Sn4Au2Pd in No. 12 | r2SCAN meta-GGA | field gradient Vzz (Pd) -3.46 ×10²¹ V/m² | field gradient's asymmetry (Pd) 0.38 | quadrupole coupling size (Pd) 55.2 MHz | highest NQR line (Pd) 16.1 MHz
K2ZnCoF6 in Fm-3m | r2SCAN+U | energy above hull 2 meV/atom | density 3.94 g/cm³